Computed values

According to PBE0-D3(BJ)//ωB97X-D3(BJ), the gas-phase dissociative ionization e⁻ + MeCpH → C6H7⁺ (SMILES [CH2]C1=CC=CC1) + H + 2 e⁻ (parent molecule: 1-methylcyclopentadiene) has a reaction threshold energy from thermochemistry at 0 K of 10.27 eV.
According to r2SCAN-D4//ωB97X-D3(BJ), TeOBr₂⁺ formation from gas-phase TeO₂Br₂ (e⁻ + TeO₂Br₂ → TeOBr₂⁺ + O + 2e⁻) (remark: not checked against measurements) has a reaction threshold energy from thermochemistry at 0 K of 12.09 eV.
According to PBE0-D3(BJ)//ωB97X-D3(BJ), the gas-phase dissociative ionization e⁻ + BF3(py) → BF2(py) + F⁺ + 2 e⁻ (py: pyridine) (remark: not checked against measurements) has a reaction threshold energy from thermochemistry at 0 K of 22.98 eV.
According to r2SCAN-D4//ωB97X-D3(BJ), La(OH)⁺ formation from gas-phase LaO(OH) (e⁻ + LaO(OH) → La(OH)⁺ + O + 2e⁻) (remark: not checked against measurements) has a reaction threshold energy from thermochemistry at 0 K of 12.61 eV.
According to CCSD(T)//ωB97X-D3(BJ), the gas-phase dissociative electron attachment e⁻ + GeH(NH2)2 → GeH(NH2) + NH2⁻ (remark: not checked against measurements) has a reaction threshold energy from thermochemistry at 0 K of 1.10 eV.
At the r2SCAN-D4//ωB97X-D3(BJ) level, the gas-phase dissociative electron attachment e⁻ + ZnH(NEtMe) → Zn(NEtMe) + H⁻ (remark: not checked against measurements) shows a reaction threshold energy from thermochemistry at 0 K of 2.75 eV.
According to PBE0-D3(BJ)//ωB97X-D3(BJ), the gas-phase dissociative electron attachment e⁻ + GeMe2(OMe) → GeMe2 + OCH3⁻ (remark: not checked against measurements; a structure keeps a stray imaginary mode) has a reaction threshold energy from thermochemistry at 0 K of 1.23 eV.
At the PBE0-D3(BJ)//ωB97X-D3(BJ) level, the gas-phase ion-pair formation e⁻ + BeCl → Be⁺ + Cl⁻ + e⁻ (remark: not checked against measurements) shows a reaction threshold energy from thermochemistry at 0 K of 9.60 eV.
At the r2SCAN-D4//ωB97X-D3(BJ) level, the gas-phase dissociative electron attachment e⁻ + MoOCl4 → MoOCl3 + Cl⁻ (remark: not checked against measurements) shows a reaction threshold energy from thermochemistry at 0 K of -1.24 eV.
According to B2GP-PLYP-D3(BJ)//ωB97X-D3(BJ), the dissociative attachment of a free electron to SiCl₃(NH₂) (gas phase, products SiCl₂(NH₂)⁻ and Cl) (remark: not checked against measurements) has a reaction threshold energy from thermochemistry at 0 K of 2.52 eV.
At the PBE0-D3(BJ)//ωB97X-D3(BJ) level, the gas-phase dissociative electron attachment e⁻ + Cu(dmap) → Cu + dmap⁻ (dmap: 1-dimethylamino-2-propoxo) (remark: not checked against measurements) shows a reaction threshold energy from thermochemistry at 0 K of 1.15 eV.
According to r2SCAN-D4//ωB97X-D3(BJ), the gas-phase dissociative electron attachment e⁻ + Ti(SiH3)(OMe)3 → Ti(OMe)3⁻ + SiH3 (remark: not checked against measurements) has a reaction threshold energy from thermochemistry at 0 K of 2.14 eV.
At the B2GP-PLYP-D3(BJ)//ωB97X-D3(BJ) level, the gas-phase dissociative electron attachment e⁻ + Fe(acac)2 → Fe(acac)⁻ + acac (acac: acetylacetonato) (remark: not checked against measurements) shows a reaction threshold energy from thermochemistry at 0 K of 4.50 eV.
According to PBE0-D3(BJ)//ωB97X-D3(BJ), the neutral H loss channel in DEA to gaseous CH₂FCHF₂ leaving CHF₂CHF⁻ as a loosely bound complex (parent molecule: 1,1,2-trifluoroethane) (remark: not checked against measurements) has a reaction threshold energy from thermochemistry at 0 K of 2.41 eV.
According to ωB97M-V//ωB97X-D3(BJ), dissociative electron capture by gaseous IrI(CO)₃ to give Ir(CO)₃ + I⁻ (remark: not checked against measurements) has a reaction threshold energy from thermochemistry at 0 K of 0.04 eV.
At the ωB97M-V//ωB97X-D3(BJ) level, the gas-phase ion-pair formation e⁻ + Ti(allyl)Cl3 → Ti(allyl)Cl2⁺ + Cl⁻ + e⁻ (remark: not checked against measurements) shows a reaction threshold energy from thermochemistry at 0 K of 7.47 eV.